{"formula": "normal Si–Si bond plus one extra S atom near the interface of SiO2 with Si0.75Ge0.25(001) pseudomorphically strained to Si", "case": "depth in Si0.75Ge0.25 = 1.6 Å, relative to interface 1", "xc": "HISS", "remark": "one site in one model; shallow levels aren't counted", "equilibrium defect charge state across the full band gap of Si0.75Ge0.25 [e]": 0.00}